Simulation summary

Q: What does r2SCAN+rVV10//rev-vdW-DF2 give for Ru(dmbd)(CO) adsorbed on Al/Ru-terminated RuAl(110) (dmbd: 2,3-dimethylbutadiene) (remark: the same calculation in rev-vdW-DF2 missed its lab check; the slab's lower magnetic state isn't used)?
A: The formation energy (against Ru(s), CH4(g), H2O(g) and H2(g)) is 6.06 eV.

Task: estimate the r2SCAN+rVV10//rev-vdW-DF2 result for CF3C(O)2CHC(CF3)O on Rh(100) (remark: the same calculation in rev-vdW-DF2 missed its lab check).
Answer: formation energy (against H2O(g), CH4(g), HF(g) and H2(g)) 8.96 eV

Task: estimate the HISS result for O_i near the SiO2/4H-SiC interface, polar (0001) and (000-1) faces (2.2 Å into the 4H-SiC from interface 2, the C face, (000-1), of 4H-SiC against SiO2, bonded to 3 Si at charge +2, bonded to 1 C + 2 Si at charge -2, Fermi level at the VBM of 4H-SiC, against O2 molecules) (remark: one site in one model; not checked against measurements).
Answer: formation energy (charge 0) -0.41 eV

Q: What does rev-vdW-DF2 give for Ir(CF3C(O)CC(CF3)O)(CO)2 on Ir(100) (remark: this method missed its lab check)?
A: The formation energy (against Ir(s), CH4(g), H2O(g), HF(g) and H2(g)) is 10.87 eV.

Q: What does r2SCAN+rVV10//rev-vdW-DF2 give for Al(N(CH3)2) adsorbed on Al/Cu-terminated η2-CuAl(001) (axes b < c < a) (remark: the same calculation in rev-vdW-DF2 missed its lab check)?
A: The formation energy (against Al(s), CH4(g), NH3(g) and H2(g)) is 0.88 eV.

Q: What does rev-vdW-DF2 give for SiF2CH3 on Pt(111) (remark: this method missed its lab check)?
A: The formation energy (against CH4(g), SiH4(g), HF(g) and H2(g)) is -3.83 eV.

Q: What does optB88-vdW//rev-vdW-DF2 give for Al(CH3CH(CH2)CH3)(iPr-amd) adsorbed on Al-terminated Ni2Al3(10-11) (iPr-amd: N,N'-diisopropylacetamidinate) (remark: the same calculation in rev-vdW-DF2 missed its lab check)?
A: The formation energy (against Al(s), CH4(g), NH3(g) and H2(g)) is 5.59 eV.

Task: estimate the HISS result for near-interfacial nitrogen vacancy in the Al2O3/Al0.25Ga0.75N(0001) system (0.9 Å into the Al0.25Ga0.75N from interface 2, the N face, (000-1), of Al0.25Ga0.75N against Al2O3, at a site bonded to 1 Al + 3 Ga, Fermi level at the VBM of Al0.25Ga0.75N, against N2 molecules) (remark: one site in one model; the defect moves or rebonds away from this site; includes a wider rearrangement of the stack; not converged with the cell's size; not checked against measurements).
Answer: formation energy (charge +3) -3.70 eV

Q: What does r2SCAN meta-GGA give for Sn on Zn's site near the interface of amorphous Al2O3 on amorphous InGaZn4O7 (1.4 Å into the amorphous InGaZn4O7 from interface 2, at a site bonded to 4 O, Fermi level at the VBM of amorphous InGaZn4O7, against grey Sn and hcp Zn) (remark: one site in one model; not checked against measurements)?
A: The formation energy (charge +1) is 0.23 eV and the formation energy (charge 0) is 1.14 eV.

Q: What does r2SCAN+rVV10//rev-vdW-DF2 give for Al(N(CH3)2)2 adsorbed on Al/Rh-terminated RhAl(110) precovered with 11.9 Al per nm² (simulation cell of 1.01 nm² in the surface plane) (remark: the same calculation in rev-vdW-DF2 missed its lab check on clean surfaces)?
A: The formation energy (against Al(s), CH4(g), NH3(g) and H2(g)) is 1.65 eV and the change in adsorption energy from the clean surface (positive if weaker) is 0.40 eV.

Task: estimate the RPBE//rev-vdW-DF2 result for SiH3 adsorbed on Si-terminated tetragonal MoSi2(112) precovered with 2.4 (CH3)3CN per nm² (simulation cell of 1.65 nm² in the surface plane) (remark: the same calculation in rev-vdW-DF2 missed its lab check on clean surfaces).
Answer: formation energy (against SiH4(g) and H2(g)) 0.28 eV

Task: estimate the r2SCAN+rVV10//rev-vdW-DF2 result for atomic H adsorbed on Al/Ir-terminated IrAl(110) precovered with 7.8 H per nm² (simulation cell of 1.02 nm² in the surface plane) (remark: the same calculation in rev-vdW-DF2 missed its lab check on clean surfaces).
Answer: formation energy (against H2(g)) -0.70 eV and change in adsorption energy from the clean surface (positive if weaker) 0.03 eV

Q: What does HISS give for O at an interstitial site in a-InGaZnO4 (at a site where it rests at charge 0 as a peroxide ion, with O bonded to Ga at 1.87 Å, Zn at 2.24 Å, and O bonded to Zn at 2.02 Å, Zn at 2.17 Å, In at 2.31 Å, Fermi level at the conduction band minimum, against ½O2) (remark: a learned potential made the glass; not checked against measurements, and a related check on crystals missed; one site in one model; includes a lasting rearrangement of the glass)?
A: The formation energy (charge 0) is 0.93 eV.

Task: estimate the r2SCAN+rVV10//rev-vdW-DF2 result for SiH3 on Ni-terminated δ-Ni2Si(100) (b < a < c setting) with 13.4 Si nm⁻² preadsorbed (simulation cell of 1.05 nm² in the surface plane) (remark: the same calculation in rev-vdW-DF2 missed its lab check on clean surfaces; the surface itself rearranges).
Answer: formation energy (against SiH4(g) and H2(g)) -1.16 eV and change in adsorption energy from the clean surface (positive if weaker) 1.04 eV

Q: What does HISS give for a Ge vacancy near the interface in a HfO2/SiO2/Si0.75Ge0.25(001) stack, Si0.75Ge0.25 strained to Si (3.1 Å into the Si0.75Ge0.25 from interface 4, the lower (001) face of Si0.75Ge0.25 against SiO2, at a site bonded to 2 Ge + 2 Si, Fermi level at the VBM of Si0.75Ge0.25, against Ge) (remark: one site in one model; not converged with the cell's size; not checked against measurements)?
A: The formation energy (charge +2) is 3.57 eV, the formation energy (charge +1) is 3.35 eV, the formation energy (charge 0) is 3.68 eV, the formation energy (charge -1) is 4.19 eV and the formation energy (charge -2) is 5.22 eV.

Task: estimate the r2SCAN meta-GGA result for a Ga vacancy near the interface of pseudomorphic Al0.25Ga0.75N on GaN(0001) (3.6 Å into the GaN from interface 1, the Ga face, (0001), of GaN against Al0.25Ga0.75N, at a site bonded to 4 N, Fermi level at the VBM of GaN, against α-Ga) (remark: one site in one model; not checked against measurements).
Answer: formation energy (charge 0) 7.44 eV, formation energy (charge -1) 8.39 eV, formation energy (charge -2) 9.73 eV and formation energy (charge -3) 11.47 eV

Task: estimate the RPBE//rev-vdW-DF2 result for OOH adsorbed on Mo(110) precovered with 3.6 PF3 per nm² (1.12 nm² cell) (remark: the same calculation in rev-vdW-DF2 missed its lab check on clean surfaces; only a state on top of the layer, and a chemisorbed one may have been missed).
Answer: formation energy (against H2O(g) and H2(g)) 4.90 eV

Q: What does rev-vdW-DF2 give for SiH3SiH2SiH2 adsorbed on the F-precovered (14.5 nm⁻²), Si-terminated (112) surface of tetragonal WSi2 (simulation cell of 1.24 nm² in the surface plane) (remark: this method missed its lab check on clean surfaces; the surface itself rearranges; the layer rearranges into a higher form than its reference, and a lower one may exist; the layer has a lower arrangement that the search missed; may include a further rebuilding of the surface)?
A: The formation energy (against SiH4(g) and H2(g)) is -0.19 eV and the change in adsorption energy from the clean surface (positive if weaker) is 0.88 eV.

Task: estimate the r2SCAN+rVV10//rev-vdW-DF2 result for N(CH3)2 on C-precovered (6.2 C/nm²) Ru/Si-terminated CsCl-type RuSi(110) (simulation cell of 0.97 nm² in the surface plane) (remark: the same calculation in rev-vdW-DF2 missed its lab check on clean surfaces; the surface itself rearranges; may include a further rebuilding of the surface).
Answer: formation energy (against CH4(g), NH3(g) and H2(g)) 0.60 eV and change in adsorption energy from the clean surface (positive if weaker) -1.11 eV

Task: estimate the r2SCAN+rVV10//rev-vdW-DF2 result for OOH adsorbed on Ru(0001) already carrying 5.9 C2H5 adsorbates per square nanometre (simulation cell of 1.02 nm² in the surface plane) (remark: the same calculation in rev-vdW-DF2 missed its lab check on clean surfaces; an adsorbed state may be short-lived).
Answer: formation energy (against H2O(g) and H2(g)) 3.51 eV